Calculated properties

IrPt4Ag3 (P3m1), (0001)-plane biaxial strain: +1% | DFT (r2SCAN) | DOS near EF (about ±0.2 eV) 1.014 states/eV per atom | DOS spin polarization near EF -3.98 %
α-TiPd | vdW-DF-cx | DOS near EF (about ±0.2 eV) 1.184 states/eV per atom | average vF 2.937 10⁵ m/s
MnFe3PtNi3 (Cm), sheared by +2.4% between the [010] and [001] axes | hybrid DFT (HSE06) (remark: not the ground state) | DOS near EF (about ±0.2 eV) 0.364 states/eV per atom | DOS spin polarization near EF -47.10 % | largest on-site spin moment 3.872 Bohr magnetons
Fe4CoIn2 (R-3m), +1.5% uniaxial strain along [0001] | DFT (LDA) | DOS near EF (about ±0.2 eV) 0.689 states/eV per atom | DOS spin polarization near EF -16.42 % | largest on-site spin moment 2.424 Bohr magnetons
B19 VPt | DFT (PBEsol) | DOS near EF (about ±0.2 eV) 0.965 states/eV per atom | average vF 3.184 10⁵ m/s | G_Hill 129.8 GPa | polycrystalline Young's modulus (Hill) 335.2 GPa | Poisson's ratio (Voigt–Reuss–Hill average) 0.291 | longitudinal sound speed in the polycrystalline material 5.449 km s⁻¹
V4W4Sn (Imm2), at 4 GPa | DFT (PBEsol) | DOS near EF (about ±0.2 eV) 0.942 states/eV per atom
ScMnSi (P4/nmm) | DFT (PBEsol) | DOS near EF (about ±0.2 eV) 0.797 states/eV per atom | DOS spin polarization near EF -17.94 % | largest on-site spin moment 1.937 Bohr magnetons | MCA energy (positive for easy-axis anisotropy) 0.118 meV per atom | magnetocrystalline anisotropy energy density (positive for an easy axis) 1.218 MJ/m³ | M_orb for the most magnetic atomic species 0.017 Bohr magnetons
Hf2Nb2WC5 (R3m), (0001)-plane biaxial strain: +0.8% | DFT (r2SCAN) | DOS near EF (about ±0.2 eV) 0.258 states/eV per atom | energy difference ΔE with respect to the unstrained lattice 2.812 meV per atom | ⟨σ∥⟩ (tension positive) 4.773 GPa